crystal; case; functional; remark; shortest bond from adsorbate Ru to surface Al [Å]; longest Ru-C bond length within the adsorbate [Å]; longest C-C bond length within the adsorbate [Å]
RuCp2 adsorbed on Al-terminated RuAl(100) precovered with 14.9 Al per nm²; surface cell area 1.61 nm²; rev-vdW-DF2; the layer is metastable; 2.52; 2.34; 1.47